Task: estimate the MS0 result for PdSiZr in P6̄2m.
Answer: energy of formation -0.97 eV per atom

Q: What does HSE06+D3(BJ) give for CH7P7O4 in Pc (remark: doubtful: it includes the strain energy of another functional's geometry)?
A: The energy of formation is -0.36 eV per atom.

Q: What does PET-OMat-S (machine-learned potential) give for As₂SSc₃ in P6₃/mmc?
A: The energy of formation is -1.53 eV per atom.

Q: What does r2SCAN give for AgHgNi₂Sc₄ in R3̄m?
A: The energy of formation is -0.37 eV per atom.

Q: What does LDA give for ordered Hf₀.₅Ti₀.₅Te₂ in P2/m (remark: doubtful: it includes the strain energy of another functional's geometry)?
A: The energy of formation is -0.74 eV per atom.

Task: estimate the GAM result for AgK₅O₂Pt in P4/mmm.
Answer: energy of formation -0.58 eV per atom

Task: estimate the r2SCAN result for CoFe₄Pt₃ in P4/mmm.
Answer: energy of formation -0.29 eV per atom

Q: What does LDA give for Sr2Fe2OSe2F2 in I4/mmm (spins ferromagnetic) (remark: doubtful: it includes the strain energy of another functional's geometry)?
A: The energy of formation is -2.22 eV per atom.